{"formula": "2-atom Ir cluster on chlorinated monoclinic HfO2(-111), with 2.3 terminal Cl and 6.9 bridging Cl per nm²", "case": "lowest-energy configuration found, surface reaction allowed", "xc": "HSE06+D3(BJ)//r2SCAN+rVV10", "remark": "the same calculation in r2SCAN+rVV10 missed its lab check; may include a change of the surface itself; it reacts with the surface, and a lower structure may well be missing", "binding energy per atom against isolated adatoms (positive if bound) [eV]": 0.61, "binding energy per atom against free atoms (positive if bound) [eV]": 4.44}
{"formula": "I* + NH3* → HI* + NH2* on Si-terminated NbSi2(10-12)", "xc": "harmonic transition-state theory on optB88-vdW//rev-vdW-DF2", "remark": "the same calculation in rev-vdW-DF2 missed its lab check on barriers", "log10 of the forward rate constant in s⁻¹ (200 °C, per site at unit coverages)": -0.2, "log10 of the forward rate constant in s⁻¹ (300 °C, per site at unit coverages)": 2.0, "log10 of the forward rate constant in s⁻¹ (400 °C, per site at unit coverages)": 3.6, "log10 of the backward rate constant in s⁻¹ (300 °C, per site at unit coverages)": 8.8}
{"formula": "Nd-substituted AlN in the layered hexagonal phase, kept flat, with Nd at 8.33% cation-site occupancy", "case": "zero pressure, one Al44Nd4N48 SQS", "xc": "r2SCAN+rVV10", "mean Bader charge of Al [e]": 2.51, "mean Bader charge of Nd [e]": 1.84, "mean Bader charge of N [e]": -2.46}
{"formula": "Si2H6* dissociation into SiH3SiH2* and H* on the Si-terminated (112) surface of tetragonal MoSi2 with 19.4 preadsorbed Mo atoms per nm²", "case": "1.24 nm² of surface per periodic cell", "xc": "rev-vdW-DF2", "remark": "this method missed its lab check on clean surfaces' barriers; the surface itself rearranges; the layer rearranges into a lower form than its reference; only an estimate, as no saddle converged; it binds differently on the clean surface", "energy of the transition state less that on the clean surface, both relative to the gas [eV]": -3.28}
{"formula": "bare W(110)", "case": "Mo(CO)6 adsorbed on a full inhibitor layer of butylamine (bound by BuNH2 → C4H10N* + ½ H2; 6.1 per nm²), 1.48 nm² cell", "xc": "r2SCAN+rVV10", "shortest distance from the molecule's O to an inhibitor's H [Å]": 2.62, "height of the precursor's Mo above the undisturbed layer's top heavy atom [Å]": 4.0, "net Bader charge of the adsorbed molecule [e]": -0.08}
{"formula": "amorphous oxide with a metal composition of In:Ga:Zn = 1:3:2", "case": "O atom (bonded to 2 In, 1 Ga and 1 Zn; to 1 In, 1 Ga and 1 Zn without the defect; 3.44 Å from the defect) at an O vacancy holding one H (charge -1; as H on metal; the missing O was bonded to 2 In, 1 Ga and 1 Zn; nearest metals Ga at 1.8 Å, In at 1.9 Å, Zn at 2.6 Å, In at 3.0 Å and Ga at 3.6 Å)", "xc": "HSE06 on r2SCAN geometries", "remark": "such values missed their lab check; a learned potential made the glass; it may ionize in a larger cell; metals trap two of the electrons, and in HSE06 such forms are almost never as stable as charge +1", "quadrupole coupling C_Q of ¹⁷O [MHz]": 3.20}
{"formula": "Zr adatom on the Si-terminated (010) surface of CrB-type ZrSi", "case": "unreconstructed surface, lowest-energy termination", "xc": "DFT-r2SCAN", "remark": "this method missed its lab check on pure metals' adatoms; uses lower magnetic states in which it wasn't relaxed", "migration barrier (along [001]) [eV]": 0.30, "activation energy of diffusion, formation plus migration (along [001], stoichiometric crystal at 300 °C) [eV]": 2.93, "migration barrier (across [001]) [eV]": 0.17, "activation energy of diffusion, formation plus migration (across [001], stoichiometric crystal at 300 °C) [eV]": 2.80}
{"formula": "gaseous SO2H2", "case": "name: dihydridodioxosulfur", "xc": "B2GP-PLYP-D3(BJ)//ωB97X-D3(BJ)", "remark": "not checked against measurements; the ion is at best metastable", "adiabatic ionization energy [eV]": 11.78, "anion vertical detachment energy [eV]": 1.57}